DFT results

formula & case & method & remark & interplanar spacing of cation planes 1 and 2, indexed from the surface with the higher vacuum energy level [Å] & interplanar spacing of cation planes 2 and 3, indexed from the surface with the higher vacuum energy level [Å] & interplanar spacing of cation planes 3 and 4, indexed from the surface with the higher vacuum energy level [Å] & interplanar spacing of cation planes 4 and 5, indexed from the surface with the higher vacuum energy level [Å] & interplanar spacing of cation planes 5 and 6, indexed from the surface with the higher vacuum energy level [Å] & interplanar spacing of cation planes 6 and 7, indexed from the surface with the higher vacuum energy level [Å] \\
\hline
free-standing (011) slab of nonpolar orthorhombic (Pbcn) Hf0.5Zr0.5O2 with 8 cation layers & indexed on a 4.9 × 5.7 × 5.2 Å cell, Hf and Zr in alternate planes, with 2 H2O taken up on each face per 38 Å² cell & r2SCAN+rVV10 & not checked against measurements; it may have no barrier to the lower form; sensitive to the arrangement of H; only metastable & 1.808 & 1.926 & 1.937 & 1.895 & 1.924 & 1.908 \\